Calculated properties

Task: estimate the harmonic transition-state theory on RPBE//rev-vdW-DF2 result for Al(CH$_3$)I* dissociation to Al(CH$_3$)* + I* at the (110) surface of molybdenum (remark: an adsorbate has partly split; a pose with a barely broken bond is lower; an earlier saddle may be higher).
Answer: decadic logarithm of the forward rate coefficient in s⁻¹ at 200 °C 13.0, decadic logarithm of the forward rate coefficient in s⁻¹ at 300 °C 13.0 and decadic logarithm of the forward rate coefficient in s⁻¹ at 400 °C 13.0

Q: What does harmonic transition-state theory on rev-vdW-DF2 give for the reaction Ru(CH2CHCHCH2)* → Ru(CH2CHCCH2)* + H* on Ru(10-15) (remark: this method missed its lab check on barriers)?
A: The decadic logarithm of the forward rate coefficient in s⁻¹ at 200 °C is 4.4, the decadic logarithm of the forward rate coefficient in s⁻¹ at 300 °C is 5.9, the decadic logarithm of the forward rate coefficient in s⁻¹ at 400 °C is 7.0 and the 300 °C reverse rate constant per site at unit coverages, log10(k/s⁻¹) is 6.1.